Q: What does PET-MAD-S 1.6 (machine-learned potential) give for InSc2Al4N7 in R3m (-1% biaxial strain in the (0001) plane)?
A: The strain energy is 2.950 meV/atom and the mean in-plane stress (negative in compression) is -3.889 GPa.

Task: estimate the LDA result for φ-AgIn2 in No. 140 (under uniaxial strain of +0.75% in the [001] direction) (remark: doubtful: the k-mesh, or the interpolation on it, may be too coarse).
Answer: strain energy 0.060 meV/atom and axial stress under uniaxial loading (tensile positive) 0.446 GPa

Task: estimate the r2SCAN result for ZnSnCl6 in No. 148 (biaxial ε∥ = +3%, (0001) plane).
Answer: strain energy 4.847 meV/atom and mean in-plane stress (negative in compression) 1.218 GPa

Q: What does r2SCAN give for ordered Hg0.8Zn0.2Se0.4Te0.6 in No. 160 (sheared by +3% between the [0001] and [1-100] axes)?
A: The strain energy is 1.155 meV/atom and the shear stress component is 0.392 GPa.

Task: estimate the PBEsol result for BaAl4O7 in No. 15 (under uniaxial strain of +1.2% in the [001] direction).
Answer: strain energy 0.899 meV/atom and axial stress under uniaxial loading (tensile positive) 1.909 GPa

Task: estimate the PBEsol result for Fe7Co2 in No. 164 (biaxial ε∥ = +1%, (0001) plane) (remark: doubtful).
Answer: strain energy 2.781 meV/atom

Q: What does rMS-RPBEl give for Rb2SBr4 in No. 139 (sheared by +3% between the [100] and [001] axes)?
A: The strain energy is 0.318 meV/atom and the shear stress component is 0.075 GPa.

Q: What does r2SCAN give for Ga6NP5 in No. 156 (biaxial ε∥ = -0.5%, (0001) plane)?
A: The strain energy is 0.636 meV/atom and the mean in-plane stress (negative in compression) is -1.072 GPa.

Task: estimate the PET-OMat-S (machine-learned potential) result for BaCu4As2 in No. 166 (biaxial ε∥ = +0.8%, (0001) plane).
Answer: strain energy 1.176 meV/atom and mean in-plane stress (negative in compression) 1.308 GPa

Q: What does PBEsol give for FeCo8 in I4/mmm (+2% uniaxial strain along [100], other dimensions held) (remark: doubtful)?
A: The strain energy is 4.816 meV/atom.

Task: estimate the r2SCAN result for HfSi4C4Sn in No. 8 (biaxial ε∥ = +3%, (001) plane).
Answer: strain energy 21.60 meV/atom and mean in-plane stress (negative in compression) 7.851 GPa

Q: What does PET-OMat-S (machine-learned potential) give for MoCoNi2Si5 in No. 44 (biaxial ε∥ = +2%, (100) plane)?
A: The strain energy is 7.338 meV/atom and the mean in-plane stress (negative in compression) is 4.332 GPa.

Task: estimate the PBEsol result for Nb2V3Mo in R-3m (-3% biaxial strain in the (0001) plane).
Answer: strain energy 25.05 meV/atom and mean in-plane stress (negative in compression) -8.985 GPa

Task: estimate the r2SCAN result for Ga2AlAs3 in No. 119 (biaxial ε∥ = -2.4%, (001) plane).
Answer: strain energy 10.79 meV/atom and mean in-plane stress (negative in compression) -3.198 GPa

Task: estimate the PBEsol result for Rh2O3(II)-type ferric oxide in No. 60 (biaxial ε∥ = -2.25%, (100) plane) (remark: doubtful).
Answer: strain energy 16.77 meV/atom and mean in-plane stress (negative in compression) -14.74 GPa

Q: What does MACE-MPA-0 (machine-learned potential) give for Al4B3P3As4 in No. 160 (under uniaxial strain of +0.75% in the [0001] direction)?
A: The strain energy is 0.410 meV/atom and the axial stress under uniaxial loading (tensile positive) is 0.933 GPa.